Relaxed structures from a DFT study of an N vacancy near the interface of SiO2 on the polar faces of GaN

They can include metastable forms and reference structures, such as a clean host or a free molecule. Learned potentials proposed many of the starting structures, and made any amorphous part.

A periodic cell (Ga79H6N74O73Si33, net moment 1 μB), relaxed in r2SCAN:
265
Lattice="11.4786 0 0 -0.4415 11.4701 0 0.483 -0.349 25.1699" pbc="T T T"
N 2.26 8.856 0.388
N 8.489 7.198 0.504
N 4.603 11.12 0.536
N 9.396 4.186 0.686
N 6.275 4.855 0.745
N 3.314 5.792 0.702
N 0.14 6.481 0.707
N 1.885 0.461 0.824
N 1.042 3.485 0.838
N 10.707 9.566 0.825
N 10.314 1.19 0.903
N 7.208 1.913 0.893
N 4.119 2.716 0.94
N 7.7 10.296 0.855
Ga 4.143 9.275 1.011
Ga 1.906 7.073 1.246
Ga 10.273 7.737 1.248
Ga 3.719 0.869 1.314
Ga 8.033 5.431 1.268
Ga 1.03 10.095 1.309
Ga 6.758 0.092 1.364
Ga 8.982 2.436 1.434
Ga 2.805 4.025 1.413
Ga 11.14 4.741 1.353
Ga 5.123 6.258 1.391
Ga 7.178 8.455 1.403
Ga 0.574 1.713 1.484
Ga 5.886 3.167 1.525
Ga 9.444 10.881 1.49
N 4.129 9.288 3.118
N 1.915 7.038 3.227
N 10.268 7.769 3.237
N 6.765 0.114 3.326
N 3.692 0.878 3.299
N 2.786 3.976 3.346
N 11.161 4.72 3.308
N 8.077 5.491 3.255
N 5.006 6.247 3.331
N 7.224 8.539 3.343
N 1.038 10.064 3.265
N 0.598 1.676 3.404
N 8.962 2.435 3.383
N 5.88 3.183 3.433
N 9.433 10.845 3.412
Ga 1.926 0.371 3.945
Ga 3.23 5.766 3.935
Ga 0.139 6.519 3.892
Ga 5.429 8.048 3.918
Ga 2.386 8.811 3.88
Ga 10.758 9.535 3.937
Ga 4.555 11.051 3.909
Ga 10.305 1.169 4.014
Ga 7.201 1.889 4
Ga 4.095 2.667 3.984
Ga 1.018 3.472 3.979
Ga 9.392 4.234 3.959
Ga 6.336 4.986 3.982
Ga 8.535 7.247 3.954
Ga 7.653 10.325 3.977
N 1.907 0.372 5.9
N 7.186 1.904 5.936
N 4.088 2.681 5.935
N 1.011 3.454 5.912
N 9.385 4.235 5.909
N 6.32 4.991 5.926
N 3.241 5.753 5.883
N 0.142 6.514 5.865
N 8.523 7.263 5.909
N 5.436 8.043 5.891
N 2.37 8.82 5.856
N 10.761 9.548 5.891
N 7.65 10.32 5.93
N 4.556 11.073 5.888
N 10.3 1.156 5.961
Ga 3.666 0.878 6.534
Ga 8.951 2.441 6.53
Ga 5.868 3.204 6.545
Ga 2.763 3.984 6.542
Ga 11.163 4.723 6.52
Ga 1.922 7.034 6.486
Ga 10.288 7.782 6.533
Ga 9.431 10.812 6.541
Ga 6.761 0.117 6.557
Ga 0.609 1.664 6.553
Ga 8.068 5.496 6.593
Ga 4.996 6.263 6.56
Ga 7.201 8.539 6.561
Ga 4.123 9.302 6.559
Ga 1.034 10.069 6.552
N 1.94 7.036 8.417
N 6.771 0.124 8.515
N 3.654 0.887 8.489
N 0.618 1.656 8.512
N 8.931 2.44 8.458
N 5.853 3.214 8.492
N 2.729 3.998 8.483
N 11.152 4.702 8.465
N 4.999 6.26 8.525
N 10.275 7.786 8.485
N 7.208 8.545 8.528
N 4.136 9.303 8.534
N 1.029 10.078 8.535
N 9.446 10.799 8.491
N 8.044 5.495 8.555
Ga 10.279 1.161 9.009
Ga 0.172 6.508 8.991
Ga 7.172 1.934 9.123
Ga 4.059 2.713 9.05
Ga 9.384 4.206 9.124
Ga 2.345 8.783 9.133
Ga 4.553 11.118 9.117
Ga 1.919 0.383 9.212
Ga 0.988 3.448 9.174
Ga 6.272 4.97 9.229
Ga 3.224 5.761 9.163
Ga 8.522 7.273 9.191
Ga 5.47 8.015 9.195
Ga 10.76 9.531 9.198
Ga 7.683 10.328 9.16
N 10.24 1.173 10.888
N 3.992 2.746 10.934
N 0.232 6.509 10.857
N 7.13 1.944 11.072
N 9.364 4.193 11.063
N 3.232 5.755 11.087
N 2.38 8.788 11.084
N 7.746 10.356 11.111
N 4.54 11.139 11.1
N 0.908 3.42 11.199
N 6.22 4.943 11.242
N 8.516 7.26 11.171
N 5.492 8.039 11.217
N 10.798 9.476 11.237
N 1.935 0.394 11.275
Ga 4.136 9.329 11.474
Ga 11.113 4.831 11.597
Ga 6.804 0.147 11.694
Ga 3.753 1.036 11.732
Ga 0.442 1.564 11.691
Ga 8.926 2.403 11.66
Ga 5.723 3.107 11.715
Ga 10.357 7.584 11.661
Ga 9.544 10.895 11.675
Ga 2.727 3.989 11.78
Ga 8.022 5.438 11.756
Ga 1.901 6.987 11.777
Ga 4.918 6.256 11.944
Ga 7.276 8.607 11.883
Ga 1.099 10.022 11.908
O 10.634 6.03 13.049
O 10.949 0.305 13.186
O 4.873 2.034 13.198
H 2.741 3.932 13.305
H 1.684 6.919 13.284
O 6.636 -0.171 13.435
O 8.93 1.975 13.423
O 8.177 5.301 13.547
O 7.391 8.928 13.679
O 1.449 9.763 13.659
O 4.794 6.367 13.769
Si 9.813 0.912 14.249
Si 9.599 5.573 14.231
Si 7.059 10.348 14.4
Si 4.949 2.421 14.8
O 8.483 11.111 14.752
O 6.049 3.634 14.853
O 3.161 8.081 14.885
Si 2.371 9.492 14.937
O 10.123 4.24 14.955
O 3.523 10.649 14.958
Si 3.922 6.67 15.097
O 3.501 2.912 15.328
O 2.806 5.485 15.302
O 9.616 6.826 15.258
O 10.571 1.669 15.462
O 5.424 1.199 15.734
O 0.968 3.496 15.662
O 6.08 10.232 15.704
Si 10.88 3.197 15.924
Si 2.477 4.023 15.915
O 7.358 5.84 16.011
Si 4.72 11.08 15.972
Si 6.764 4.313 16.144
O 1.519 9.543 16.3
Si 8.507 6.946 16.416
O 4.775 6.788 16.511
O 8.171 8.524 16.632
O 7.888 3.293 16.689
O 10.48 9.877 16.847
O 5.603 4.442 17.276
O 10.337 3.346 17.462
O 2.592 4.122 17.502
Si 0.473 9.593 17.502
Si 8.997 9.652 17.472
O 4.208 10.812 17.482
O 8.084 10.975 17.666
Si 5.251 5.936 17.828
O 9.102 6.473 17.845
Si 8.804 3.203 18.033
O 0.489 8.179 18.316
O 0.895 10.807 18.511
O 6.582 6.432 18.657
O 8.554 1.82 18.815
Si 2.723 4.881 18.903
O 4.04 5.832 18.889
Si 4.851 -0.17 19.014
Si 7.985 0.318 18.979
Si 8.114 5.975 19.035
O 9.341 9.192 18.995
O 6.394 0.282 19.132
O 8.34 4.367 19.073
O 1.436 5.815 19.2
O 3.965 1.166 19.28
Si 0.951 7.306 19.605
O 2.888 3.675 19.946
Si 1.163 -0.118 20.036
O 3.994 10.052 19.993
O 1.604 1.426 20.251
Si 3.09 2.114 20.275
O 2.221 8.06 20.264
Si 9.404 10.102 20.343
O 8.12 11.077 20.325
O 8.555 6.637 20.431
O 10.665 11.107 20.454
O 11.187 7.118 20.653
Si 2.833 9.401 20.933
O 1.655 10.502 21.041
Si 9.721 7.362 21.293
O 9.463 8.955 21.466
O 3.902 2.208 21.669
O 5.385 0.086 22.258
O 3.205 8.99 22.47
Si 4.803 1.481 22.776
O 9.556 6.734 22.803
O 5.763 9.007 23.166
O 4.965 4.54 23.449
O 1.095 7.62 23.448
O 11.047 4.608 23.509
O 5.995 2.248 23.579
O 9.761 2.242 23.603
O 8.348 4.446 23.63
O 2.344 5.001 23.611
O 1.105 1.206 23.724
O 4.199 6.948 23.703
Ga 5.616 10.729 23.707
O 7.803 -0.241 23.821
O 8.307 8.643 23.799
Si 2.225 8.705 23.755
O 9.909 10.651 23.85
O 3.69 0.966 23.908
Ga 0.774 5.88 23.92
O 6.866 6.645 23.858
O 1.541 10.189 23.857
Si 9.783 3.784 24.031
Ga 6.599 3.994 23.976
Si 8.48 7.064 23.97
Si 5.598 7.699 24.003
Ga 10.838 0.903 24.099
Si 3.804 5.399 24.074
Si 2.28 0.262 24.234
Si 8.444 10.155 24.259
H 7.667 1.537 25.037
H 1.531 3.083 24.984
H 11.133 9.344 24.98
H 4.71 2.388 25.096

A periodic cell (Ga79H6N74O73Si33, net moment 1 μB), relaxed in r2SCAN:
265
Lattice="11.4786 0 0 -0.4415 11.4701 0 0.483 -0.349 25.1699" pbc="T T T"
N 2.336 8.848 0.438
N 8.391 7.265 0.501
N 9.349 4.217 0.672
N 6.233 4.856 0.722
N 3.13 5.707 0.676
N 0.079 6.504 0.688
N 4.567 11.242 0.697
N 1.867 0.472 0.842
N 0.968 3.473 0.845
N 10.708 9.584 0.812
N 7.719 10.399 0.841
N 10.293 1.21 0.898
N 7.186 1.947 0.898
N 4.074 2.753 0.971
Ga 7.975 5.464 1.244
Ga 4.975 6.262 1.22
Ga 1.855 7.068 1.248
Ga 10.216 7.76 1.24
Ga 4.122 9.422 1.155
Ga 11.091 4.76 1.345
Ga 1.035 10.094 1.311
Ga 6.763 0.153 1.431
Ga 3.667 0.941 1.406
Ga 8.961 2.465 1.425
Ga 2.719 4.007 1.445
Ga 7.116 8.618 1.393
Ga 0.539 1.713 1.497
Ga 5.85 3.195 1.53
Ga 9.451 10.911 1.492
N 8.047 5.519 3.237
N 4.974 6.288 3.22
N 1.883 7.061 3.229
N 10.244 7.793 3.231
N 4.096 9.33 3.188
N 11.13 4.742 3.306
N 7.209 8.568 3.343
N 1.017 10.085 3.272
N 6.754 0.145 3.373
N 3.657 0.913 3.363
N 0.571 1.694 3.417
N 8.94 2.459 3.38
N 5.849 3.208 3.439
N 2.749 3.995 3.372
N 9.416 10.867 3.415
Ga 6.292 5.031 3.939
Ga 3.219 5.796 3.911
Ga 0.111 6.538 3.891
Ga 8.51 7.272 3.942
Ga 5.411 8.06 3.897
Ga 2.348 8.827 3.906
Ga 10.737 9.555 3.941
Ga 1.892 0.39 3.976
Ga 10.277 1.192 4.023
Ga 7.182 1.931 4.018
Ga 4.067 2.704 4.016
Ga 0.982 3.494 3.994
Ga 9.359 4.263 3.953
Ga 7.641 10.345 4.001
Ga 4.538 11.094 3.955
N 1.885 0.391 5.925
N 0.988 3.475 5.925
N 9.363 4.258 5.906
N 6.294 5.021 5.9
N 3.229 5.777 5.868
N 0.123 6.534 5.866
N 8.506 7.284 5.904
N 5.419 8.059 5.88
N 2.349 8.84 5.875
N 10.744 9.568 5.896
N 7.635 10.342 5.947
N 4.54 11.1 5.921
N 10.28 1.177 5.969
N 7.168 1.933 5.95
N 4.069 2.708 5.96
Ga 8.935 2.466 6.538
Ga 5.852 3.238 6.549
Ga 2.743 4.013 6.547
Ga 11.139 4.745 6.525
Ga 1.906 7.049 6.488
Ga 10.269 7.801 6.535
Ga 6.748 0.145 6.572
Ga 3.645 0.903 6.555
Ga 0.588 1.686 6.567
Ga 8.043 5.518 6.582
Ga 4.978 6.285 6.56
Ga 7.183 8.555 6.56
Ga 4.109 9.318 6.563
Ga 1.014 10.086 6.57
Ga 9.417 10.832 6.551
N 1.93 7.051 8.42
N 6.761 0.146 8.528
N 3.642 0.906 8.508
N 0.606 1.674 8.524
N 8.92 2.459 8.465
N 5.842 3.237 8.498
N 2.716 4.019 8.491
N 11.138 4.721 8.47
N 8.029 5.512 8.549
N 4.987 6.278 8.527
N 10.264 7.804 8.489
N 7.196 8.561 8.53
N 4.126 9.319 8.541
N 1.017 10.095 8.55
N 9.438 10.816 8.499
Ga 10.267 1.18 9.018
Ga 0.162 6.526 8.994
Ga 7.162 1.956 9.13
Ga 4.048 2.735 9.059
Ga 9.37 4.227 9.126
Ga 2.335 8.798 9.14
Ga 4.543 11.135 9.125
Ga 1.907 0.4 9.227
Ga 0.976 3.467 9.182
Ga 6.262 4.99 9.236
Ga 3.214 5.779 9.173
Ga 8.511 7.287 9.19
Ga 5.459 8.031 9.2
Ga 10.749 9.547 9.207
Ga 7.673 10.345 9.161
N 10.233 1.189 10.894
N 3.988 2.763 10.946
N 0.229 6.526 10.86
N 7.126 1.961 11.081
N 9.358 4.21 11.066
N 3.229 5.769 11.098
N 2.374 8.801 11.092
N 7.743 10.37 11.11
N 4.536 11.153 11.111
N 0.903 3.434 11.208
N 6.219 4.958 11.249
N 8.512 7.27 11.169
N 5.487 8.053 11.226
N 10.794 9.49 11.25
N 1.93 0.408 11.287
Ga 4.13 9.342 11.482
Ga 11.108 4.846 11.598
Ga 6.803 0.162 11.695
Ga 3.748 1.051 11.739
Ga 0.436 1.577 11.706
Ga 8.923 2.421 11.667
Ga 5.72 3.123 11.725
Ga 10.352 7.598 11.664
Ga 9.54 10.911 11.675
Ga 2.72 4.003 11.793
Ga 8.019 5.452 11.766
Ga 1.896 7 11.784
Ga 7.277 8.619 11.877
Ga 1.098 10.036 11.925
Ga 4.918 6.267 11.954
O 10.636 6.044 13.05
O 10.979 0.339 13.182
O 4.88 2.045 13.209
H 2.736 3.941 13.319
H 1.681 6.926 13.292
O 6.669 -0.154 13.44
O 8.95 1.997 13.432
O 8.188 5.306 13.558
O 7.43 8.939 13.67
O 1.464 9.761 13.674
O 4.825 6.346 13.784
Si 9.841 0.935 14.25
Si 9.612 5.578 14.237
Si 7.1 10.358 14.39
O 8.525 11.119 14.74
Si 4.968 2.419 14.814
O 6.073 3.628 14.871
O 3.199 8.073 14.871
Si 2.404 9.48 14.938
O 3.56 10.635 14.943
O 10.149 4.248 14.957
Si 3.958 6.664 15.111
O 2.838 5.487 15.332
O 9.64 6.826 15.271
O 3.526 2.913 15.354
O 10.596 1.682 15.469
O 5.441 1.187 15.74
O 0.994 3.507 15.677
O 6.129 10.23 15.695
Si 10.906 3.209 15.931
Si 2.504 4.026 15.941
O 7.388 5.84 16.03
Si 4.76 11.063 15.955
Si 6.792 4.313 16.157
O 1.578 9.514 16.317
Si 8.539 6.943 16.435
O 4.81 6.792 16.527
O 7.918 3.295 16.7
O 8.213 8.522 16.654
O 10.546 9.841 16.865
O 5.635 4.444 17.294
O 10.366 3.359 17.47
O 2.61 4.119 17.531
Si 0.536 9.548 17.525
Si 9.058 9.642 17.486
O 4.267 10.75 17.463
O 8.156 10.975 17.668
Si 5.289 5.939 17.845
O 9.137 6.469 17.863
Si 8.835 3.207 18.043
O 0.555 8.128 18.331
O 0.965 10.747 18.548
O 6.62 6.434 18.679
O 8.585 1.822 18.818
Si 2.778 4.855 18.94
O 4.08 5.827 18.907
Si 4.906 -0.208 18.982
Si 8.04 0.312 18.976
O 9.399 9.19 19.012
O 6.448 0.246 19.126
O 8.37 4.365 19.089
Si 8.154 5.974 19.058
O 4.01 1.13 19.192
O 1.492 5.777 19.282
Si 1.014 7.282 19.643
O 2.992 3.633 19.961
O 4.059 10.037 19.995
Si 1.24 -0.157 20.065
Si 3.181 2.06 20.24
O 1.689 1.389 20.251
O 2.283 8.047 20.29
O 8.184 11.088 20.328
Si 9.463 10.107 20.356
O 8.612 6.63 20.454
O 10.738 11.091 20.481
O 11.244 7.124 20.691
Si 2.917 9.38 20.959
O 1.734 10.476 21.084
Si 9.771 7.37 21.313
O 9.5 8.961 21.478
O 4.055 2.066 21.596
O 5.283 -0.137 22.439
O 3.347 8.941 22.48
Si 4.841 1.373 22.802
O 9.611 6.794 22.847
O 6.073 2.138 23.528
O 10.992 4.624 23.488
O 2.236 4.904 23.523
O 1.201 7.613 23.475
O 9.766 2.228 23.607
O 4.87 4.357 23.556
O 8.306 4.375 23.58
O 6.92 6.589 23.627
O 4.161 6.79 23.634
O 1.1 1.14 23.699
O 7.697 -0.302 23.774
Si 2.355 8.675 23.772
O 8.187 8.683 23.757
O 9.86 10.665 23.804
O 3.666 1.066 23.937
Ga 0.736 5.882 23.901
Si 8.46 7.119 23.94
O 1.693 10.173 23.871
Ga 5.533 10.647 23.941
Si 9.748 3.776 24.014
Ga 6.58 3.901 23.963
Ga 10.839 0.895 24.099
Si 3.678 5.266 24.054
Si 2.305 0.264 24.249
Si 8.402 10.184 24.242
Si 5.579 7.228 24.304
O 5.498 8.828 24.395
H 7.624 1.548 25.043
H 1.481 3.081 24.991
H 11.138 9.358 24.966
H 4.604 2.403 25.125

A periodic cell (Ga79H6N74O73Si33, charge +2, net moment 1 μB), relaxed in r2SCAN:
265
Lattice="11.4786 0 0 -0.4415 11.4701 0 0.483 -0.349 25.1699" pbc="T T T"
N 2.303 8.871 0.402
N 8.477 7.124 0.465
N 3.287 5.832 0.624
N 4.526 11.119 0.644
N 9.436 4.164 0.709
N 6.297 4.861 0.704
N 0.161 6.493 0.681
O 5.537 8.071 0.661
N 1.862 0.502 0.802
N 10.284 1.158 0.822
N 1.029 3.49 0.793
N 10.691 9.56 0.762
N 7.683 10.304 0.781
N 7.197 1.912 0.875
N 4.121 2.745 0.931
Ga 10.297 7.726 1.238
Ga 1.901 7.094 1.261
Ga 3.981 9.404 1.257
Ga 0.999 10.126 1.288
Ga 6.731 0.103 1.375
Ga 3.659 0.929 1.379
Ga 8.98 2.4 1.432
Ga 2.781 4.041 1.366
Ga 11.174 4.761 1.373
Ga 8.06 5.38 1.357
Ga 5.021 6.127 1.373
Ga 7.354 8.517 1.351
Ga 9.425 10.872 1.435
Ga 0.527 1.721 1.457
Ga 5.888 3.158 1.52
N 1.909 7.054 3.223
N 10.257 7.771 3.211
N 4.1 9.3 3.194
N 1.021 10.078 3.239
N 6.75 0.112 3.318
N 3.668 0.9 3.324
N 2.776 4 3.303
N 11.16 4.731 3.304
N 8.073 5.478 3.278
N 5.012 6.259 3.27
N 7.214 8.516 3.257
N 0.57 1.688 3.371
N 8.955 2.43 3.363
N 5.872 3.192 3.416
N 9.41 10.839 3.357
Ga 3.219 5.777 3.941
Ga 0.131 6.527 3.911
Ga 5.431 8.047 3.925
Ga 2.338 8.821 3.931
Ga 10.74 9.545 3.931
Ga 1.894 0.386 3.96
Ga 10.289 1.159 4.015
Ga 7.194 1.895 4.01
Ga 4.079 2.696 3.997
Ga 1.015 3.476 3.98
Ga 9.402 4.218 3.981
Ga 6.324 4.984 4.003
Ga 8.533 7.25 3.961
Ga 7.642 10.318 3.971
Ga 4.542 11.088 3.96
N 1.891 0.382 5.898
N 10.289 1.157 5.947
N 7.176 1.912 5.93
N 4.078 2.697 5.931
N 1.007 3.461 5.902
N 9.381 4.237 5.909
N 6.308 5 5.923
N 3.238 5.765 5.871
N 0.134 6.522 5.863
N 8.514 7.271 5.896
N 5.432 8.048 5.872
N 2.352 8.831 5.873
N 10.749 9.556 5.872
N 7.638 10.318 5.907
N 4.545 11.088 5.903
Ga 8.943 2.443 6.546
Ga 11.159 4.728 6.537
Ga 1.913 7.039 6.508
Ga 10.281 7.792 6.545
Ga 9.42 10.815 6.55
Ga 6.756 0.124 6.572
Ga 3.648 0.894 6.554
Ga 0.596 1.674 6.569
Ga 5.859 3.211 6.565
Ga 2.753 3.996 6.561
Ga 8.062 5.501 6.605
Ga 4.988 6.271 6.583
Ga 7.194 8.544 6.577
Ga 4.115 9.31 6.574
Ga 1.014 10.083 6.578
N 1.934 7.043 8.425
N 6.765 0.133 8.515
N 3.644 0.898 8.494
N 0.609 1.667 8.514
N 8.924 2.449 8.462
N 5.846 3.225 8.498
N 2.72 4.009 8.491
N 11.146 4.711 8.469
N 4.992 6.271 8.531
N 10.269 7.795 8.484
N 7.2 8.552 8.526
N 4.13 9.312 8.532
N 1.018 10.089 8.543
N 9.439 10.806 8.486
N 8.037 5.503 8.553
Ga 10.272 1.169 9.024
Ga 0.164 6.517 9.01
Ga 7.166 1.944 9.139
Ga 4.051 2.724 9.071
Ga 9.378 4.216 9.142
Ga 2.339 8.794 9.15
Ga 4.545 11.129 9.131
Ga 1.909 0.395 9.238
Ga 0.978 3.456 9.201
Ga 3.217 5.77 9.188
Ga 8.517 7.28 9.205
Ga 5.463 8.026 9.216
Ga 10.751 9.539 9.219
Ga 7.678 10.337 9.172
Ga 6.266 4.98 9.251
N 10.234 1.183 10.894
N 3.987 2.758 10.949
N 0.226 6.521 10.87
N 7.124 1.957 11.079
N 9.357 4.208 11.076
N 3.228 5.765 11.104
N 2.377 8.8 11.093
N 7.743 10.366 11.111
N 4.535 11.152 11.106
N 0.899 3.43 11.215
N 8.511 7.269 11.17
N 5.487 8.053 11.224
N 10.792 9.487 11.248
N 1.93 0.406 11.284
N 6.215 4.956 11.256
Ga 4.131 9.343 11.498
Ga 11.105 4.847 11.622
Ga 6.803 0.159 11.703
Ga 0.431 1.57 11.725
Ga 8.922 2.415 11.672
Ga 5.718 3.119 11.738
Ga 10.35 7.593 11.685
Ga 9.539 10.908 11.688
Ga 3.75 1.05 11.753
Ga 2.72 3.999 11.802
Ga 8.016 5.453 11.78
Ga 1.896 7 11.795
Ga 7.276 8.616 11.889
Ga 1.096 10.034 11.928
Ga 4.913 6.271 11.971
O 10.617 6.066 13.062
O 10.968 0.343 13.188
O 4.879 2.053 13.214
H 2.742 3.933 13.325
H 1.682 6.937 13.302
O 6.647 -0.172 13.438
O 8.93 1.987 13.431
O 8.165 5.346 13.572
O 7.427 8.936 13.677
O 1.453 9.769 13.674
O 4.798 6.418 13.79
Si 9.824 0.935 14.26
Si 9.592 5.599 14.256
Si 7.085 10.353 14.398
O 8.508 11.119 14.746
Si 4.953 2.435 14.823
O 6.043 3.658 14.884
O 10.125 4.25 14.942
O 3.14 8.089 14.943
O 3.549 10.652 14.941
Si 2.376 9.513 14.957
Si 3.926 6.689 15.128
O 2.824 5.49 15.305
O 9.628 6.827 15.312
O 3.505 2.915 15.359
O 10.571 1.689 15.477
O 5.44 1.203 15.74
O 0.971 3.514 15.658
O 6.11 10.234 15.701
Si 10.885 3.22 15.925
Si 2.479 4.036 15.924
Si 4.748 11.08 15.953
O 7.364 5.857 16.066
Si 6.76 4.331 16.178
O 1.533 9.626 16.325
O 4.779 6.795 16.547
Si 8.516 6.959 16.466
O 7.89 3.311 16.711
O 8.182 8.538 16.677
O 10.487 9.897 16.877
O 5.607 4.452 17.32
O 10.345 3.384 17.465
O 2.568 4.158 17.513
Si 0.482 9.621 17.522
Si 9.008 9.671 17.505
O 4.249 10.786 17.467
O 8.082 10.986 17.696
Si 5.247 5.945 17.868
O 9.098 6.51 17.914
Si 8.818 3.228 18.043
O 0.522 8.19 18.312
O 0.875 10.806 18.58
O 6.573 6.434 18.727
O 8.573 1.845 18.827
Si 2.706 4.893 18.922
O 4.027 5.841 18.924
Si 4.863 -0.163 18.981
Si 7.986 0.355 18.988
O 9.368 9.234 19.041
O 8.352 4.376 19.107
Si 8.11 5.979 19.084
O 6.393 0.321 19.16
O 3.931 1.15 19.207
O 1.417 5.821 19.26
Si 0.964 7.332 19.611
O 2.866 3.665 19.947
O 4.032 10.069 19.997
Si 1.179 -0.133 20.106
Si 3.112 2.106 20.234
O 1.636 1.406 20.332
O 2.251 8.059 20.28
Si 9.393 10.146 20.384
O 8.127 11.14 20.353
O 8.569 6.6 20.516
O 10.692 11.09 20.584
O 11.191 7.233 20.678
Si 2.879 9.397 20.923
O 1.695 10.479 21.092
Si 9.716 7.432 21.299
O 9.331 8.989 21.512
O 4.037 2.196 21.567
O 5.232 -0.01 22.404
O 3.316 8.942 22.468
Si 4.811 1.501 22.767
O 9.658 6.897 22.878
O 4.937 4.599 23.389
O 2.47 5.449 23.407
O 6.049 2.295 23.501
O 1.045 7.796 23.506
O 9.758 2.267 23.59
O 11.185 4.618 23.556
O 1 1.146 23.682
O 8.556 4.626 23.714
O 6.989 6.412 23.689
O 7.454 8.71 23.73
Si 2.288 8.769 23.74
O 9.626 10.575 23.712
O 4.603 7.153 23.796
O 1.701 10.272 23.828
Ga 5.377 10.565 23.834
O 7.519 -0.2 23.88
O 3.614 1.204 23.901
Ga 0.825 6.018 23.889
Si 8.601 6.325 23.926
Ga 10.736 0.789 24.021
Ga 6.531 4.034 23.962
Si 3.92 5.644 23.992
Si 9.963 3.757 24.094
Si 6.098 7.761 24.063
Si 2.276 0.355 24.212
Si 8.157 10.147 24.179
H 1.485 3.088 24.94
H 11.13 9.278 24.911
H 7.628 1.519 25.02
H 4.665 2.376 25.087
